Computed values

* reaction Mo(C6H6)(CO)3(g) + 3/2 (CH3)2NNH2(g) → Mo(s) + C6H6(g) + 3/2 HN(CH3)2(g) + 3/2 CO2(g) + 3/2 HCN(g): ωB97M(2) with measured sublimation enthalpies (remark: the same calculation in ωB97M-V missed its lab check) reaction enthalpy at 298 K -1.02 eV
* reaction Rh(C2H4)2Cp(g) + 15/2 H2(g) → Rh(s) + 2 C2H4(g) + 5 CH4(g): CCSD(T) with measured sublimation enthalpies reaction enthalpy at 298 K -5.13 eV
* the reaction Ru(acac)2(CO)2(g) + 8 O2(g) → Ru(s) + 10 CO2(g) + 2 CO(g) + 7 H2(g), acac: acetylacetonate: ωB97M-V with measured sublimation enthalpies (remark: this method missed its lab check) reaction enthalpy at 298 K -30.92 eV
* the reaction Mo(CO)6(g) + 2 SiH2I2(g) → MoSi2(s) + 6 CO(g) + 4 HI(g): ωB97M(2) with measured sublimation enthalpies and rev-vdW-DF2's formation energy of the solid (remark: the same calculation in ωB97M-V missed its lab check) reaction enthalpy at 298 K 3.86 eV
* reaction 5 NbF5(g) + 37/4 SiHCl3(g) + 37/4 H2(g) → Nb5Si3(s) + 25/4 SiF4(g) + 111/4 HCl(g): ωB97M-V with measured sublimation enthalpies and rev-vdW-DF2's formation energy of the solid (remark: this method missed its lab check) reaction enthalpy at 298 K 2.21 eV
* reaction Ir(Me-amd)(CO)2(g) + SiH3CH3(g) → IrSi(s) + 3/2 CH3CHNCH3(g) + 1/2 CH2NH(g) + 2 CO(g) + 3/2 H2(g), Me-amd: N,N'-dimethylacetamidinate: ωB97M(2) with measured sublimation enthalpies and rev-vdW-DF2's formation energy of the solid (remark: the same calculation in ωB97M-V missed its lab check) reaction enthalpy at 298 K 1.04 eV
* the reaction IrH(PF3)4(g) + 6 H2(g) + 11/3 NH3(g) → Ir(s) + 11/6 N2(g) + 4 PH3(g) + 12 HF(g): ωB97M-V with measured sublimation enthalpies (remark: this method missed its lab check) reaction enthalpy at 298 K 10.53 eV
* the reaction Sc(Me-amd)3(g) + 3 [Al(CH3)2Cl]2(g) → Al3Sc(s) + 3 Al(CH3)Cl2(g) + 3 CH3CHNCH3(g) + 9/2 C2H4(g) + 3 HCN(g) + 6 H2(g), Me-amd: N,N'-dimethylacetamidinate: ωB97M(2) with measured sublimation enthalpies and rev-vdW-DF2's formation energy of the solid (remark: the same calculation in ωB97M-V missed its lab check) reaction enthalpy at 298 K 16.17 eV
* reaction RuH2(PF3)4(g) + Al(CH3)3(g) → RuAl(s) + 4 PF3(g) + 1/2 C2H6(g) + 2 CH4(g): CCSD(T) with measured sublimation enthalpies and rev-vdW-DF2's formation energy of the solid reaction enthalpy at 298 K -0.37 eV
* reaction TaF5(g) + 5 AlCl3(g) + 5/2 H2(g) → Ta(s) + 5 AlCl2F(g) + 5 HCl(g): ωB97M-V with measured sublimation enthalpies (remark: this method missed its lab check) reaction enthalpy at 298 K 3.77 eV
* reaction Ni(acac)2(g) + 2 SiH3N(CH3)2(g) → NiSi2(s) + 2 CH3NCH2(g) + 3 C2H2(g) + 4 CO(g) + 8 H2(g), acac: acetylacetonate: ωB97M-V with measured sublimation enthalpies and rev-vdW-DF2's formation energy of the solid (remark: this method missed its lab check) reaction enthalpy at 298 K 12.00 eV
* reaction TiBr4(g) + 3/2 SiH4(g) → TiSi(s) + 1/2 SiBr2(g) + 3/2 H2(g) + 3 HBr(g): ωB97M-V with measured sublimation enthalpies and rev-vdW-DF2's formation energy of the solid (remark: this method missed its lab check) reaction enthalpy at 298 K 1.85 eV
* reaction WOF4(g) + 5 SiH3Cl(g) → WSi2(s) + 2 SiF2(g) + SiO(g) + 5 H2(g) + 5 HCl(g): ωB97M-V with measured sublimation enthalpies and rev-vdW-DF2's formation energy of the solid (remark: this method missed its lab check) reaction enthalpy at 298 K 2.64 eV
* reaction Ti(CH3)Cl3(g) + Al(CH3)3(g) → TiAl(s) + 1/2 C2H6(g) + 3 CH3Cl(g): CCSD(T) with measured sublimation enthalpies and rev-vdW-DF2's formation energy of the solid reaction enthalpy at 298 K 3.02 eV
* reaction 2 Ru(chd)(CO)3(g) + 3 SiH3N(CH3)2(g) → Ru2Si3(s) + 2 C6H6(g) + 3 CH3NCH2(g) + 6 CO(g) + 8 H2(g), chd: 1,3-cyclohexadiene: ωB97M-V with measured sublimation enthalpies and rev-vdW-DF2's formation energy of the solid (remark: this method missed its lab check) reaction enthalpy at 298 K 2.87 eV
* reaction 3/2 Al(C2H5)3(g) + 1/2 [RhCl(CO)2]2(g) → RhAl(s) + 1/2 Al(C2H5)Cl2(g) + 2 C2H4(g) + 2 C2H6(g) + 2 CO(g): ωB97M-V with measured sublimation enthalpies and rev-vdW-DF2's formation energy of the solid (remark: this method missed its lab check) reaction enthalpy at 298 K -2.35 eV
* reaction Ni(PF3)4(g) + 1/2 [AlI3]2(g) + 3/2 H2(g) → NiAl(s) + 4 PF3(g) + 3 HI(g): ωB97M-V with measured sublimation enthalpies and rev-vdW-DF2's formation energy of the solid (remark: this method missed its lab check) reaction enthalpy at 298 K 3.04 eV
* reaction 2 Sc(MeCp)3(g) + Al(N(CH3)2)3(g) → Sc2Al(s) + 6 cyclo[C(CH2)CHCHCHCH](g) + 3/2 C2H2(g) + 3 HCN(g) + 9 H2(g): ωB97M(2) with measured sublimation enthalpies and rev-vdW-DF2's formation energy of the solid (remark: the same calculation in ωB97M-V missed its lab check) reaction enthalpy at 298 K 23.22 eV
* reaction 3 Mo(C6H6)2(g) + 1/2 Si2H6(g) → Mo3Si(s) + 6 C6H6(g) + 3/2 H2(g): ωB97M-V with measured sublimation enthalpies and rev-vdW-DF2's formation energy of the solid (remark: this method missed its lab check) reaction enthalpy at 298 K -7.98 eV
* reaction 4 Ir(C2H4)2Cp(g) + 7 SiH2Cl2(g) → Ir4Si5(s) + 4 CpH(g) + 2 SiCl2(g) + 8 C2H4(g) + 10 HCl(g): CCSD(T) with measured sublimation enthalpies and rev-vdW-DF2's formation energy of the solid reaction enthalpy at 298 K 4.81 eV
* the reaction 3 IrH(PF3)4(g) + 5 SiH4(g) → Ir3Si5(s) + 12 PF3(g) + 23/2 H2(g): CCSD(T) with measured sublimation enthalpies and rev-vdW-DF2's formation energy of the solid reaction enthalpy at 298 K 1.47 eV
* net deposition reaction TaF5 (g) + 13⁄4 SiH3N(CH3)2 (g) -> TaSi2 (s) + 5⁄4 SiF4 (g) + 13⁄4 CH3NCH2 (g) + 13⁄2 H2 (g): ωB97M-V with measured sublimation enthalpies and rev-vdW-DF2's formation energy of the solid (remark: this method missed its lab check) reaction enthalpy at 298 K 1.18 eV
* the reaction Ni(CH2CHCH2)Cp(g) + 23 Al(CH3)2Cl(g) → NiAl3(s) + 17/2 AlCp(g) + 23/2 Al(CH3)Cl2(g) + 71/2 H2(g): ωB97M(2) with measured sublimation enthalpies and rev-vdW-DF2's formation energy of the solid (remark: the same calculation in ωB97M-V missed its lab check) reaction enthalpy at 298 K 24.56 eV
* the reaction 1/2 [CoCl2]2(g) + SiCl4(g) + 3 H2(g) → CoSi(s) + 6 HCl(g): ωB97M(2) with measured sublimation enthalpies and rev-vdW-DF2's formation energy of the solid (remark: the same calculation in ωB97M-V missed its lab check) reaction enthalpy at 298 K 1.59 eV
* reaction Pt(CH3)2(cod)(g) + 2 SiH2Cl2(g) → PtSi(s) + CH2CHCCH(g) + SiCl2(g) + 2 C2H2(g) + 3 H2(g) + 2 CH3(g) + 2 HCl(g), cod: 1,5-cyclooctadiene: ωB97M(2) with measured sublimation enthalpies and rev-vdW-DF2's formation energy of the solid (remark: the same calculation in ωB97M-V missed its lab check) reaction enthalpy at 298 K 11.48 eV
* reaction 9 Cu(dmap)2(g) + 22 [Al(CH3)2Cl]2(g) → Cu9Al4(s) + 18 Al(dmap)(CH3)2(g) + 22 Al(CH3)Cl2(g) + 30 CH3(g), dmap: 1-dimethylamino-2-propoxide: ωB97M(2) with measured sublimation enthalpies and rev-vdW-DF2's formation energy of the solid (remark: the same calculation in ωB97M-V missed its lab check) reaction enthalpy at 298 K 39.55 eV